Calculated properties

LiCaAs [Pnma]; r2SCAN; shear elastic modulus: 37 GPa; Young's modulus of elasticity: 87 GPa
Hf3Ti2Al3 [P6_3/mcm, #193]; r2SCAN; largest local moment: 0.54 Bohr magnetons; μ_0M_s: 0.00 T; absolute DOS spin polarization at E_F: 0.00 %; min(E_non-FM) − E_FM: -4 meV per magnetic atom
SrAl3 [P63/mmc]; r2SCAN; calculated energy gap: 0.0 eV
CuIn2PS2 [I-4m2, #119]; HSE06; calculated minimum vertical gap between the valence and conduction bands: 0.99 eV